Simulation summary

According to LAK on r2SCAN geometries, an O atom (bonded to 2 In and 2 Zn; 2.98 Å from the defect) at interstitial H (charge -1; as H on metal; nearest metals Zn at 1.7 Å, Zn at 1.9 Å, Zn at 2.1 Å, Ga at 2.7 Å and Zn at 2.7 Å) in low-density a-InGaZnO4 (ρ = 5.53 g/cm³) (remark: such values missed their lab check; a learned potential made the glass; usually not the lowest form at this charge) has an oxygen-17 quadrupolar coupling C_Q of 3.37 MHz.

According to r2SCAN+rVV10//rev-vdW-DF2, decomposition of surface-bound SiH3CH3 to SiH2CH3* and H* on Ru/Si-terminated CsCl-type RuSi (110) (remark: the same calculation in rev-vdW-DF2 missed its lab check; it probably has a faster way to split) has an intrinsic activation energy of the surface step, from the adsorbed reactant of 0.45 eV and a transition-state energy referenced to the vapour-phase reactant of -1.41 eV.

According to r2SCAN+rVV10, TiO2 anatase ((101) epitaxial film at a biaxial misfit strain of +2%, C2/m phase) (remark: not checked against measurements) has a strain energy referenced to the fully relaxed, stress-free cell of 25.0 meV per formula unit and an average in-plane stress (tensile positive) of 5.7 GPa.

At the DFT (r2SCAN) level, an O atom (of a hydroxyl; neighbours In at 2.19 Å (which has 6 O), In at 2.29 Å (6 O), In at 2.33 Å (6 O); H at 0.992 Å; 0.99 Å from the defect) at interstitial H (charge +1; as a hydroxyl; nearest metals In at 2.7 Å, In at 2.8 Å, In at 2.8 Å, In at 3.0 Å and In at 3.0 Å) in amorphous indium gallium oxide with an atomic In:Ga ratio of 3:1 (remark: not checked against measurements; a learned potential made the glass; includes a lasting rearrangement of the glass; without the cell's charged background, about 0.2 eV higher per unit of positive charge; with the core hole its sign may differ) shows an O 1s BE shift (initial state only) vs. mean O BE of the defect-free film of 0.56 eV and an O 1s binding energy shift in the initial-state approximation, relative to the same atom without the defect of 0.58 eV.

According to LAK, SrCu2Ge2 in I4/mmm, No. 139 (relaxed using the r2SCAN functional) has a Sharvin conductance per unit area through the (001) plane of 0.649 ×10¹⁵ S/m², a Sharvin conductance per unit area through the (100) plane of 0.538 ×10¹⁵ S/m², a Sharvin conductance per unit area through the (110) plane of 0.529 ×10¹⁵ S/m², a Sharvin conductance per unit area through the (101) plane of 0.559 ×10¹⁵ S/m² and a Sharvin conductance per unit area through the (111) plane of 0.540 ×10¹⁵ S/m².

At the r2SCAN-D4/SMD//B3LYP-D4 with 12 explicit outer waters level, the reaction [Fe(H2O)6]³⁺ + C4H4O5²⁻ ⇌ [Fe(C4H4O5)(H2O)4]⁺ + 2 H2O in aqueous solution (ligand, in any protonation state: L-malate) (remark: the same calculation in ωB97M-V/SMD missed its lab check; the method's mean absolute error on like measurements is 1.9 log units) shows a log10 of the complex formation constant at 25 °C of 13.7.

At the optB88-vdW//rev-vdW-DF2 level, the surface step Hf(NH2)Cl3* + H* → Hf(NH2)Cl2* + HCl* on the Hf/N-terminated (100) face of HfN (remark: the same calculation in rev-vdW-DF2 missed its lab check; the program warned about an electronic state; freeing the products takes more than this barrier; a much lower path may exist; probably too high; only an estimate, as no saddle converged; a reactant or product has no intact minimum) shows an activation barrier from reactants adsorbed at infinite separation of 3.18 eV.

According to DD-r2SCAN, an Os_Si center in beta-Si3N4 (net magnetization 1 μB (q = -1), 0 μB (q = -2), metastable geometry for q = -2) (remark: one charge is never the lowest (negative U); a lower electronic state was found) has a ΔQ (-1/-2) of 2.47 amu^½ Å and a ΔR_max between charge states -1 and -2 of 0.15 Å.

At the rev-vdW-DF2//r2SCAN+rVV10 level, N2H4 adsorbed on α-cristobalite SiO2(101) with 4.9 × 10¹⁴ single silanols per cm² (molecularly adsorbed at 0.61 per nm²) (remark: the same calculation in r2SCAN+rVV10 missed its lab check) shows a binding energy to the surface (negative if bound) of -0.90 eV.

At the PBE0-D3(BJ)//ωB97X-D3(BJ) level, H⁻ formation from gaseous GaHFCl by electron-induced ion-pair dissociation, leaving GaFCl⁺ (remark: not checked against measurements) shows a thermochemical reaction threshold ΔE(0 K) of 11.28 eV.

According to ωB97M-V//ωB97X-D3(BJ), the gas-phase dissociation Ru(dmbd) → Ru + dmbd (dmbd: 2,3-dimethylbutadiene) (remark: not checked against measurements; an atom's spin-orbit lowering may be too small) has a dissociation energy at 0 K of 2.36 eV.

According to ωB97X-D3(BJ), the gas-phase reaction Ru(C2H5)Cp(CO) + Si(OH)3(Si(OH)3) → Ru(Si(OH)3)2(C2H5)Cp(CO) (second reactant: a molecular model of an oxygen vacancy, which is an Si-Si bond; surface modeled: silica) has a molar activation entropy from infinitely separated reactants along the singlet reaction path at 1 bar and 298 K of -218.3 J/(mol K) and a ZPE correction to the singlet barrier height measured from the isolated reactants of 10.7 kJ/mol.

At the harmonic transition-state theory on optB88-vdW//rev-vdW-DF2 level, the surface reaction Ru(cyclo[CCH2CH2CHCHCH2CH2CH])(CH2CHCH2)2_ads → Ru(CH2CHCH2)2_ads + cyclo[CCH2CH2CHCHCH2CH2CH]_ads on Ru(0001) (remark: the same calculation in rev-vdW-DF2 missed its lab check on barriers; the barrier may be far too high, as the path may not begin at the reactant's lowest pose) shows a decadic logarithm of the forward rate coefficient in s⁻¹ at 200 °C of 5.9, a decadic logarithm of the forward rate coefficient in s⁻¹ at 300 °C of 7.2, a decadic logarithm of the forward rate coefficient in s⁻¹ at 400 °C of 8.1 and a log10 of the site-normalized backward rate constant in s⁻¹ at unit coverages, 300 °C of 1.7.

According to DFT (r2SCAN), antimony on a rhenium site at an I2-type (0001) stacking fault in Re in P6_3/mmc, No. 194 (remark: this method missed its lab check; the reference site may not be converged) has a Δγ per 1% of sites (dilute random solution estimate) of 7.9 mJ/m².

At the DFT-PBEsol level, randomly distributed O interstitials in IrSi in Pnma, No. 62 (12.0 defects per 100 lattice sites) (remark: a cell changed shape, which a film might not allow) shows a d_min(O–O) of 2.95 Å, a closest O···Ir contact of 2.06 Å, a closest O···Si contact of 1.65 Å, a d_min(Ir–Ir) of 2.62 Å, a closest Ir···Si contact of 2.23 Å and a d_min(Si–Si) of 2.44 Å.

At the rev-vdW-DF2 level, the reaction HCOOH* → HCOO* + H* on W(110) (remark: not checked against measurements) shows a reaction energy relative to isolated adsorbed species, without coadsorbate interactions of -1.09 eV.